Calculated properties

r²SCAN+rVV10 predicts that the 121Sb Mössbauer spectrum of RbK2SnSb3 [Cm] has an average isomer shift relative to InSb of -0.44 mm/s.